Simulation summary

Q: What does DFT-PBEsol give for orthorhombic CaAgAu3P2 (Amm2, no. 38) (remark: doubtful: the cell and its end members may not have kept one structure)?
A: The mixing energy relative to CaAg4P2 and CaAu4P2 in the P42/mnm structure is -13.53 meV atom⁻¹.